Computed values

compound, space group, method, remark, result
WCaPb₂O₆, #225, LDA, doubtful: it includes the strain energy of another functional's geometry, heat of formation -2.2 eV atom⁻¹
SnPbRb₂IBr₅, #47, r²SCAN, -, calculated Eg^dir 0.907 eV